DFT results

When YbCO3 in Pmmn is calculated with r²SCAN, the Yb-site V_zz is 23.9 ×10²¹ V/m², the asymmetry parameter of the electric field gradient at Yb is 0.38, the C-site V_zz is 2.47 ×10²¹ V/m² and the asymmetry parameter of the electric field gradient at C is 0.01.
When Cu3Au2Al intermetallic in Cmmm is calculated with r²SCAN, the g(E_F) is 0.29 per eV per atom.
We ran r²SCAN on Y4Pd12In intermetallic in Im-3m and found that its formation energy is -0.84 eV atom⁻¹.
We ran r²SCAN on Y4Co2Sn5 intermetallic in C2/m and found that its shear modulus G is 42.3 GPa, its Young's modulus is 106 GPa, its Poisson's ratio is 0.26, its theoretical density is 6.84 g/cc, its bulk modulus B is 72.5 GPa and its universal anisotropy index A^U is 0.21.
When ordered InI0.25Cl0.75 in Cmmm is calculated with r²SCAN+rVV10, the electron density-of-states effective mass is 0.32 mₑ, the effective conduction band density of states (300 K) is 4.6e+18 cm⁻³, the energy distance from the lowest conduction band to the next is 0.28 eV, the effective mass of holes is 0.28 mₑ, the hole density-of-states effective mass is 0.33 mₑ and the effective density of states for holes at T = 300 K is 4.7e+18 cm⁻³.
We ran r²SCAN on PrMgSn in Pnma and found that its C11 is 102 GPa, its C12 is 41.3 GPa, its C13 is 34.0 GPa, its C22 is 105 GPa, its C23 is 40.8 GPa and its C33 is 78.4 GPa.
When C36H34CoN2O6 in P-1 is calculated with r²SCAN+rVV10, the average atomic basin volume of nitrogen from Bader analysis is 11.3 Å^3, the average atomic basin volume of hydrogen from Bader analysis is 6.5 Å^3, the average atomic basin volume of cobalt from Bader analysis is 10.4 Å^3, the average atomic basin volume of carbon from Bader analysis is 10.3 Å^3 and the average atomic basin volume of oxygen from Bader analysis is 15.9 Å^3.
When ScCo2Zn10 in Cmcm is calculated with r²SCAN, the total magnetic moment per atom is 0.00 μB/atom.
When ScNiGa intermetallic in Pnma is calculated with r²SCAN, the NN Ni–Ga separation is 2.42 Å and the NN Sc–Ni separation is 2.69 Å.
We ran r²SCAN+rVV10 on CsNaMgTe2 (cesium sodium magnesium telluride) in C2/m and found that its mean Bader effective charge Q_B of Cs is 0.78 e, its mean Bader effective charge Q_B of Na is 0.81 e, its mean Bader effective charge Q_B of Mg is 1.60 e and its mean Bader effective charge Q_B of Te is -1.59 e.
We ran r²SCAN+rVV10 on C16H10F8I2O3S in P-1 and found that its S 3p orbital occupancy per atom is 2.8, its S 3p-band center vs. VBM (occupied states) is -4.60 eV, its I 5p orbital occupancy per atom is 4.8, its I 5p-band center vs. VBM (occupied states) is -1.89 eV, its F 2p orbital occupancy per atom is 5.2 and its F 2p-band center vs. VBM (occupied states) is -6.51 eV.
We ran r²SCAN on NiSn2 intermetallic in Cmce and found that its reflectivity (450 nm) is 57 %, its reflectivity (550 nm) is 62 %, its reflectivity (633 nm) is 61 % and its reflectivity (650 nm) is 61 %.